crystal	space group	system	theory	theoretical Eg [eV]
Ga2 Mg4 N1	I41/amd, tetragonal	-	mBEEF	0.00
LaScP2	R-3m	(11-20) surface, 11.9 Å film	LDA	0.00
BiGaO3	Pcca	(001) surface, 19.8 Å film	vdW-DF	2.06
(11-20)-oriented Mo2 N4 Ru1 Ti1 surface	P-3m1, trigonal	7.1 Å thick film	GAM	0.00
(110)-oriented Ag1 La2 Sr1 surface	P4mm, tetragonal	8.0 Å thick film	HSE03	0.00
(101)-oriented N4 Sc4 Zr1 surface	I4/m, tetragonal	11.4 Å thick film	HISS	0.00
WCu4Al3	P4/mmm	(110) surface, 5.8 Å film	PBEsol	0.00
In1 Ru4 Sc5	P4/mmm, tetragonal	-	HSE06	0.00